At the r2SCAN meta-GGA level, Sc2Mn2GeSiC in Cm shows a volume dependence of the magnetic moment, ∂ln m/∂ln V of 2.07 and an inverse volume compressibility of 105 GPa. At the r2SCAN meta-GGA level, Sc10Ga3Bi3 in P-62m shows a bare plasma frequency ωpl of 1.54 eV, a Fermi velocity vF (rms) of 1.92 ×10⁵ m/s, a product of resistivity and mean free path of 42.4 ×10⁻¹⁶ Ω m², a min. plasma freq. of 1.33 eV, a maximum plasma frequency of 1.64 eV and a resistivity–mean free path product along the best axis of 39.7 ×10⁻¹⁶ Ω m². According to r2SCAN meta-GGA, Rb3Ta3O6(BO3)2 in P-62m has a volume per atom of 13 Å³ per atom. According to r²SCAN+U, CaNi2O4 in I41/amd has a number of 3d electrons per nickel atom in filled states of 8.0, a barycentre of the filled part of the Ni 3d band referenced to the valence band edge Ev of -3.57 eV, a number of 2p electrons per oxygen atom in filled states of 5.1 and a barycentre of the filled part of the O 2p band referenced to the valence band edge Ev of -3.09 eV. At the r2SCAN meta-GGA level, Y2ScIn in Imm2 shows a (ρλ)_max (worst transport axis) of 23.3 ×10⁻¹⁶ Ω m². At the r²SCAN+U level, Mg6CrVO8 in P4/mmm shows a theoretical bandgap energy of 0.0 eV. According to r2SCAN meta-GGA, Hf5Al3 in P63/mcm has a (ρλ)_max (worst transport axis) of 24.1 ×10⁻¹⁶ Ω m² and a current spin polarization of -5 %. According to r²SCAN+U, Fe2Ti3W(PO4)6 in P1 has an average net Bader charge per Fe atom of 1.57 e, an average net Bader charge per Ti atom of 2.38 e, an average net Bader charge per W atom of 2.21 e, an average net Bader charge per P atom of 3.90 e and an average net Bader charge per O atom of -1.50 e.